Computed values

Crystal & Space group & Case & Functional & Remark & Surface energy [J/m2] \\
\hline
Y2CoGe4 & Amm2 & (100) surface, no spin & r2SCAN & - & 1.18 \\
Sc2MgIr3 & Cmmm & (131) surface & r2SCAN & - & 2.12 \\
Mg3RhIn & Cmcm & (100) surface & r2SCAN & - & 1.04 \\
InGe6Te8 & R-3 & (01-15) surface & r2SCAN+rVV10 & - & 0.21 \\
Mo8ClF47 & I4mm & (301) surface & r2SCAN+rVV10 & - & 0.04 \\
MgZr2N & R-3m & (10-14) surface & r2SCAN & - & 1.41 \\
KInSe2 & I-42d & (102) surface & r2SCAN & - & 0.37 \\
ScP5 & P21/m & (10-1) surface & r2SCAN & - & 0.70 \\
Bi3AsSe3 & R3m & (11-20) surface & r2SCAN & - & 0.54 \\
Rb2CO3 & P21/c & (100) surface & r2SCAN+rVV10 & - & 0.33 \\
CuMgInTe3 & P-4 & (110) surface & r2SCAN & - & 0.35 \\
bismuth oxyselenide (Bi2O2Se) & I4/mmm & (112) surface & r2SCAN+rVV10 & - & 0.70 \\
AgTe5 & Cmcm & (021) surface & r2SCAN+rVV10 & - & 0.38 \\
AgC3O5N5 & P21/c & (100) surface & r2SCAN & - & 0.19 \\
high-temperature lanthanum borate & - & (11-1) surface & r2SCAN & - & 0.64 \\
Hf2InN & P63/mmc & (10-11) surface & r2SCAN & - & 1.60 \\
Rh5Al2As & Pbam & (041) surface & r2SCAN & - & 1.92 \\
Ba2Zr3S8 & C2/m & (110) surface & r2SCAN+rVV10 & - & 0.53 \\
Sm2FeIr3 & R-3m & (11-23) surface & r2SCAN & - & 1.87 \\
Zr4Zn2N & Fd-3m & (331) surface & r2SCAN+rVV10 & - & 2.26 \\
ordered Hg0.75Cd0.25Se & Pmn21 & (100) surface & r2SCAN+rVV10 & - & 0.31 \\
Mo2RuB2 & Pnnm & (221) surface & r2SCAN & - & 2.74 \\
ordered AgIn0.5Ga0.5Te2 & I-4 & (110) surface & r2SCAN+rVV10 & - & 0.62 \\
Li3LaP2 & P-3m1 & (01-13) surface & r2SCAN & - & 0.77 \\
Ba2Mg15Al2 & R-3m & (10-11) surface & r2SCAN & - & 0.69 \\
monoclinic calcium gallate & - & (110) surface & r2SCAN & - & 1.18 \\
Sc3HgN & Pm-3m & (310) surface & r2SCAN+rVV10 & - & 2.07 \\
chalcopyrite cadmium germanium phosphide & I-42d & (001) surface & r2SCAN+rVV10 & - & 0.97 \\
rubidium ferrate (Rb2FeO4) & Pnma & (210) surface & r2SCAN & - & 0.30 \\
BiNiSe & P213 & (100) surface, no spin & RPBE & - & 0.29 \\
HgIn4Te2Se & P2/m & (100) surface & r2SCAN+rVV10 & perhaps lowered by a distortion & 0.56 \\
HgCrO4 & Cmcm & (021) surface, no spin & r2SCAN & - & 0.30 \\